First-principles data

Cd1 In2 P4 Sn1 (space group I4̄2m) | r2SCAN+rVV10 | weighted surface energy of the Wulff shape: 0.87 J m⁻² | fraction of the Wulff shape covered by the predominant {hkl} family: 38 % | degree of flatness of the equilibrium particle shape: 1.02 | degree of elongation of the equilibrium particle shape: 1 | particle sphericity from the Wulff construction: 0.95 | 5 nm particle formation energy: -0.082 eV per atom